AlN, chromium substituting for aluminum (CrAl), charge +2, spin 1/2, about Cs symmetry, nucleus: Al with 4 N at 1.86 to 1.99 Å, 3.11 Å from the atom with the most spin, mean of 4 alike
functional: PBEsol on HSE06 geometries
remark: the isotropic part lacks core polarization
isotropic ²⁷Al hyperfine coupling a: 15.3 MHz
axial ²⁷Al hyperfine coupling b (A∥ = a + 2b): 1.56 MHz

α-Al2O3 [R-3c], Si on Al's site next to interstitial O, charge 0, spin 1/2, about C1 symmetry, nucleus: Al with 6 O at 1.83 to 2.03 Å, 1.85 Å from the atom with the most spin
functional: PBEsol on HSE06 geometries
remark: this charge is never the stable one; the isotropic part lacks core polarization
isotropic ²⁷Al hyperfine coupling a: -13.3 MHz
axial ²⁷Al hyperfine coupling b (A∥ = a + 2b): 0.78 MHz